DFT results

At the DD-PBE0 on HSE06 geometries level, Li_Ga-F_O in β-gallia (charge +2, spin 3/2, on the Ga site with 4 O at a mean 1.84 Å and the O site with 4 Ga at a mean 2.01 Å, about Cs symmetry, nucleus: Ga with 4 O at 1.82 to 1.89 Å, 3.55 Å from the atom with the most spin, mean of 2 alike) (remark: the ground state is unsure) shows a ⁶⁹Ga quadrupole coupling constant of 25.7 MHz and a N↑ − N↓ in the atom's Voronoi cell of -0.006 electrons.
According to PBEsol on HSE06 geometries, Mn on Ga's site next to a vacancy of N in wurtzite GaN in P63mc (charge 0, spin 5/2, about Cs symmetry, nucleus: Ga with 4 N at 1.91 to 1.96 Å, 3.19 Å from the atom with the most spin, mean of 2 alike) has a ⁶⁹Ga quadrupole coupling constant of -8.22 MHz and a N↑ − N↓ in the atom's Voronoi cell of 0.014 electrons.